formula; space group; case; theory; remark; overall energy of reaction per atom etched [eV]
crystalline NiCl2; R-3m; etch reaction NiCl2(s) + Hacnac(g) → NiCl(acnac)(g) + HCl(g) (acnac = 4-iminopent-2-en-2-olate); RPBE//r2SCAN+rVV10; "only r2SCAN+rVV10 has a lab check's verdict; another spin state is close in energy"; 0.78
Cl-covered monoclinic HfO2(-111), 9.2 Cl atoms/nm²; -; reaction Hf* + 4 Cl* + 4 CF3COOH(g) → Hf vacancy + Hf(CF3COO)4(g) + 4 HCl(g) at a top Hf atom (originally bonded to 4 O and 3 Cl), 1.31 nm² surface cell; HSE06-D3(BJ)//r2SCAN+rVV10; "r2SCAN+rVV10 missed its lab check on which materials etch; includes the strain of a crowded layer; may include a rearrangement of the surface"; 2.13
crystalline NiF2; P42/mnm; etch reaction NiF2(s) + pyridine(g) → NiF2(py)(g) (py = pyridine); rev-vdW-DF2//r2SCAN+rVV10; only r2SCAN+rVV10 has a lab check's verdict; 1.19
F-covered monoclinic HfO2(-111), 18.3 F atoms/nm²; -; "reaction Hf* + 4 F* + 3 SiCl4(g) → Hf vacancy + HfFCl3(g) + 3 SiFCl3(g) at a top Hf atom (originally bonded to 6 F; already out on the surface, 6.3 Å from its lattice site), for a reconstructed variant of the surface, lateral cell area 1.31 nm²"; RPBE//r2SCAN+rVV10; "r2SCAN+rVV10 missed its lab check on which materials etch; the surface has many rebuilt forms, and lower ones may exist; the surface is metastable, as it has a lower form"; 0.18
anatase TiO2(101) fluorinated to 10.3 F per nm²; -; reaction Ti* + 4 F* + HCOOH(g) → Ti vacancy + TiF3(HCOO)(g) + HF(g) at a top Ti atom (originally bonded to 4 O and 2 F), 1.16 nm² surface cell; RPBE//r2SCAN+rVV10; r2SCAN+rVV10 missed its lab check on which materials etch; 1.80
MgF2 (110); -; reaction Mg* + 2 F* + 2 Hdmae(g) → Mg vacancy + Mg(dmae)2(g) + 2 HF(g) (dmae = 2-dimethylaminoethoxide) at a top Mg atom (originally bonded to 5 F), 1.58 nm² surface cell; HSE06-D3(BJ)//r2SCAN+rVV10; r2SCAN+rVV10 missed its lab check on which materials etch; 5.77
SnF4(001); -; reaction Sn* + 4 F* + 2 H2(g) → Sn vacancy + SnH2F2(g) + 2 HF(g) at a top Sn atom (originally bonded to 6 F), 1.65 nm² cell; r2SCAN+rVV10; this method missed its lab check on which materials etch; 5.12
bulk CaO; Fm-3m; etch reaction CaO(s) + 2 HCl(g) + NH3(g) → CaCl2(NH3)(g) + H2O(g); rev-vdW-DF2//r2SCAN+rVV10; only r2SCAN+rVV10 has a lab check's verdict; -0.11
a-SiO2 with free OH at 1.4 per nm²; -; reaction Si* + 4 Htfac(g) → Si vacancy holding 4 H + Si(tfac)4(g) (tfac = trifluoroacetylacetonate) at a top Si atom (originally bonded to 4 O), 1.45 nm² surface cell; HSE06-D3(BJ)//r2SCAN+rVV10; "r2SCAN+rVV10 missed its lab check on which materials etch; a state may be metastable; another Si also takes a fifth neighbour, which the equation doesn't show; one patch of a glass that a learned potential made; the site is in a strained three-membered ring; the surface is metastable, as it has a lower form"; -1.29
crystalline MnCl2; R-3m; etch reaction MnCl2(s) + iPrOH(g) → MnCl(OiPr)(g) + HCl(g); r2SCAN+rVV10; -; 3.10
LiF (100); -; reaction Li* + F* + CH3COOH(g) → Li vacancy + Li(CH3COO)(g) + HF(g) at a top Li atom (originally bonded to 5 F), 1.18 nm² surface cell; HSE06-D3(BJ)//r2SCAN+rVV10; r2SCAN+rVV10 missed its lab check on which materials etch; 3.81
CdF2(111); -; reaction Cd* + 2 F* + pyridine(g) → Cd vacancy + CdF2(py)(g) (py = pyridine) at a top Cd atom (originally bonded to 7 F), 1.50 nm² cell; HSE06-D3(BJ)//r2SCAN+rVV10; not checked against measurements; 3.27
LaF3 (0001); -; reaction La* + 3 F* + 2 Hacnac(g) → La vacancy + LaF(acnac)2(g) + 2 HF(g) (acnac = 4-iminopent-2-en-2-olate) at a top La atom (originally bonded to 9 F), 1.33 nm² surface cell; RPBE//r2SCAN+rVV10; r2SCAN+rVV10 missed its lab check on which materials etch; 3.62
HfF4 (100); -; reaction Hf* + 4 F* + 4 CH3SH(g) → Hf vacancy + Hf(SCH3)4(g) + 4 HF(g) at a top Hf atom (originally bonded to 6 F), 1.52 nm² surface cell; RPBE//r2SCAN+rVV10; r2SCAN+rVV10 missed its lab check on which materials etch; 4.78
HfF4(100) with a single HfF4 unit added; -; reaction Hf* + 4 F* + 3 H(Me2amd)(g) → HfF(Me2amd)3(g) + 3 HF(g) (Me2amd = N,N'-dimethylacetamidinate) at the added Hf atom (originally bonded to 6 F), 1.52 nm² surface cell; ωB97M-V//r2SCAN+rVV10; r2SCAN+rVV10 missed its lab check on which materials etch; 3.25
6-coordinate surface site on α-AlF3(01-12); -; reaction Al* + 3 F* + 3 Hacnac(g) → Al vacancy + Al(acnac)3(g) + 3 HF(g) (acnac = 4-iminopent-2-en-2-olate) at a top Al atom (originally bonded to 6 F), 1.92 nm² surface cell; r2SCAN+rVV10; this method missed its lab check on which materials etch; 5.33